Compound & Space group & System & Functional & Nearest-neighbor H–O distance [angstrom] & Bond-stretching force constant k between H and its nearest O neighbor [eV/Å²] & Distance between H and its 2nd closest neighboring O atom [angstrom] & k$_{stretch}$(H–O) for the 2nd closest O atom to H [eV/Å²] & Separation between hydrogen and its 3rd closest neighbouring oxygen atom [angstrom] & H–O stretching force constant for the 3rd nearest O atom [eV/Å²] \\
\hline
monoclinic O$_2$Zr & P2$_1$/c & H$_{\mathrm{O}}$, three-coordinate oxygen site, defect charge -1 & hybrid DFT (HSE06) & 2.45 & 1.5 & 2.59 & 1.1 & 2.59 & 0.8 \\